Simulation summary

Compound, Symmetry, System, Method, Electron effective mass [m₀]
Cs₂PbF₆, No. 225, at a pressure of 2 GPa, DFT-PBE, 1.07